DFT results

Compound & Space group & Case & Functional & Remark & Substitution energy [eV] \\
\hline
Cr3Si-type RhNb$_3$ & - & point defect $\mathrm{Sb_{Rh}}$, site fraction 1/8 & r2SCAN+SOC & - & 0.43 \\
orthorhombic WP$_2$ & - & point defect $\mathrm{Bi_{W}}$, site fraction 1/12 & optB86b-vdW & doubtful: it includes the strain energy of another functional's geometry & 5.11 \\
Sc$_2$Te$_3$ & P$\bar{1}$, #2 & point defect $\mathrm{Zr_{Sc}}$ (site 2 of 5), site fraction 1/16 & r2SCAN+SOC & doubtful: it includes the strain energy of another functional's geometry & 1.17 \\
HfY$_2$CaAs$_4$ & P2/m, #10 & substitutional vanadium impurity at the Hf site, site fraction 1/4 & PET-OMat-S (machine-learned potential) & - & 2.59 \\
2H-NbS2 & P63/mmc & Ir substituting for Nb, 1 in 8 & vdW-DF3-opt1 & doubtful: it includes the strain energy of another functional's geometry & 1.78 \\
ZrTi3C2 & P-3m1 & N substituting for C (next to 6 Ti), 1 in 12 & DFT-HSE06 & - & -1.87 \\
PtScMg & P31m, #157 & point defect $\mathrm{In_{Mg}}$, site fraction 1/9 & DFT-PBEsol & - & -0.21 \\
A15 IrMo$_3$ & - & point defect $\mathrm{Zn_{Ir}}$, site fraction 1/8 & DFT-PBEsol & - & 0.38 \\
Ir$_6$MnTi$_5$ & Immm, #71 & substitutional vanadium impurity at the Ti site (next to 8 Ir), site fraction 1/10 & DFT-HSE06 & doubtful: it includes the strain energy of another functional's geometry & 1.01 \\
Sn$_3$Au$_4$Ba$_2$Sb & C222, #21 & point defect $\mathrm{Cs_{Ba}}$, site fraction 1/6 & DFT-r2SCAN & doubtful: it includes the strain energy of another functional's geometry & 2.10 \\
Ga$_3$PdMg$_2$ & P6$_3$/mmc, #194 & point defect $\mathrm{Cd_{Ga}}$, site fraction 1/18 & DFT-PBEsol & - & 0.42 \\
SnS$_2$ & R$\bar{3}$m, #166 & point defect $\mathrm{Sc_{Sn}}$ (site 2 of 2), site fraction 1/12 & DFT (LDA) & doubtful: it includes the strain energy of another functional's geometry & -2.56 \\
rhombohedral NbKO$_3$ & - & point defect $\mathrm{Se_{O}}$, site fraction 1/21 & DFT-r2SCAN & - & 4.85 \\
ordered InP$_{0.75}$Sb$_{0.25}$ & P1, #1 & point defect $\mathrm{Al_{In}}$ (site 1 of 8), site fraction 1/16 & DFT-HSE06 & doubtful: it includes the strain energy of another functional's geometry & -0.41 \\
TaZr$_2$HfSe$_8$ & P2/m, #10 & point defect $\mathrm{Sb_{Se}}$ (site 3 of 4), site fraction 1/16 & DFT-HSE06 & doubtful: it includes the strain energy of another functional's geometry & 1.72 \\
In5NAs4 & I-4 & Pb substituting for In (next to 4 As), 1 in 20 & vdW-DF2 & doubtful & 0.71 \\
PuSrO$_4$ & R$\bar{3}$m, #166 & point defect $\mathrm{S_{O}}$ (4-fold site), site fraction 1/16 & DFT-HSE06 & doubtful: the cells may be in different spin or electronic states, so their differences needn't come from the stated change & 4.04 \\
PtCo$_8$Nb$_3$ & P3m1, #156 & point defect $\mathrm{Mo_{Nb}}$ (next to 12 Co, 1 Nb and 3 Pt), site fraction 1/9 & DFT-PBEsol & not the ground state & 0.94 \\
D024 TiPd3 & P63/mmc & Fe substituting for Ti (site 2 of 2), 1 in 12 & DFT-PBEsol & - & 2.11 \\
Sc3InS & R-3m & Bi substituting for In, 1 in 7 & r2SCAN+D3(BJ) & - & 0.38 \\
Bi$_2$AgIrO$_8$ & P2/m, #10 & point defect $\mathrm{Te_{Bi}}$, site fraction 1/4 & optB88-vdW & doubtful: it includes the strain energy of another functional's geometry & 1.05 \\
CrZr$_2$LaN$_4$ & P2$_1$/m, #11 & point defect $\mathrm{P_{N}}$ (next to 1 Cr), site fraction 1/16 & DFT-PBEsol & - & 2.33 \\
D022 Pd$_3$Nb & I4/mmm, #139 & point defect $\mathrm{Hf_{Nb}}$, site fraction 1/9 & r2SCAN+SOC & - & -1.59 \\
Cu$_2$GeTe$_3$ & Cm, #8 & point defect $\mathrm{C_{Ge}}$, site fraction 1/5 & DFT-PBEsol & - & 3.32 \\